First-principles data

We ran transition-state theory on r2SCAN+rVV10 on bis(cyclopentadienyl)ruthenium adsorbed on a full inhibitor layer of butylphosphonic acid (bound by BuPO3H2 + OH* → PC4H10O3* + H2O; 3.4 per nm²), less one molecule per cell, on amorphous SiO2 with 4.1 OH/nm² (1.45 nm² periodic slab model) (remark: not checked against measurements; one patch of a glass that a learned potential made; the slab has a lower form; with estimated vibrations) and found that its Ea(molecular desorption, 250 °C) in the Arrhenius rate law is 0.79 eV, its base-10 logarithm of the Arrhenius A factor for non-dissociative desorption in s⁻¹ at 250 °C is 16.3, its decadic logarithm of the molecular desorption rate constant in s⁻¹ at 150 °C is 6.8, its decadic logarithm of the molecular desorption rate constant in s⁻¹ at 250 °C is 8.7 and its decadic logarithm of the molecular desorption rate constant in s⁻¹ at 350 °C is 9.9. We ran transition-state theory on r2SCAN+rVV10 on (diisopropylamino)silane adsorbed on a full inhibitor layer of butanethiol (bound by BuSH → C4H9* + S* + ½ H2; 2.7 per nm²), less one molecule per cell, on bare W(110) slab (1.48 nm² periodic slab model) (remark: not checked against measurements; with estimated vibrations) and found that its Ea(molecular desorption, 250 °C) in the Arrhenius rate law is 3.16 eV, its base-10 logarithm of the Arrhenius A factor for non-dissociative desorption in s⁻¹ at 250 °C is 18.7, its decadic logarithm of the molecular desorption rate constant in s⁻¹ at 150 °C is -19.0, its decadic logarithm of the molecular desorption rate constant in s⁻¹ at 250 °C is -11.7 and its decadic logarithm of the molecular desorption rate constant in s⁻¹ at 350 °C is -6.9. We ran transition-state theory on ωB97M-V//r2SCAN+rVV10 on dimethylbis(methylcyclopentadienyl)hafnium adsorbed on a full inhibitor layer of acetic acid (bound by AcOH + OH* → C2H3O2* + H2O; 6.7 per nm²), less one molecule per cell, on amorphous HfO2 with 6.7 OH/nm² (1.19 nm² periodic slab model) (remark: not checked against measurements; one patch of a glass that a learned potential made; with estimated vibrations) and found that its Ea(molecular desorption, 250 °C) in the Arrhenius rate law is 0.84 eV, its decadic logarithm of the molecular desorption rate constant in s⁻¹ at 150 °C is 8.4, its decadic logarithm of the molecular desorption rate constant in s⁻¹ at 250 °C is 10.3 and its decadic logarithm of the molecular desorption rate constant in s⁻¹ at 350 °C is 11.6. We ran transition-state theory on optB88-vdW//r2SCAN+rVV10 on MoCl5 adsorbed on a full inhibitor layer of CF3COOH (bound by CF3COOH + NH2* → C2O2F3* + NH3; 3.4 per nm²) on amorphous Si3N4 film surface with NH2 and NH site densities of 4.3 and 4.3 nm⁻², respectively (1.16 nm² periodic slab model) (remark: not checked against measurements; one patch of a glass that a learned potential made; the slab has a lower form; with estimated vibrations) and found that its Ea(molecular desorption, 400 °C) in the Arrhenius rate law is 0.68 eV, its decadic logarithm of the molecular desorption rate constant in s⁻¹ at 250 °C is 10.0, its decadic logarithm of the molecular desorption rate constant in s⁻¹ at 400 °C is 11.5 and its decadic logarithm of the molecular desorption rate constant in s⁻¹ at 550 °C is 12.4. We ran transition-state theory on rev-vdW-DF2//r2SCAN+rVV10 on tricarbonyl(1,3-cyclohexadiene)ruthenium adsorbed on a full inhibitor layer of acetylacetone (enol) (bound by Hacac → C5H7O2* + ½ H2; 2.5 per nm²), less one molecule per cell, on bare Ru(0001) slab (1.57 nm² periodic slab model) (remark: not checked against measurements; with estimated vibrations) and found that its Ea(molecular desorption, 250 °C) in the Arrhenius rate law is 2.63 eV, its decadic logarithm of the molecular desorption rate constant in s⁻¹ at 150 °C is -10.5, its decadic logarithm of the molecular desorption rate constant in s⁻¹ at 250 °C is -4.5 and its decadic logarithm of the molecular desorption rate constant in s⁻¹ at 350 °C is -0.4.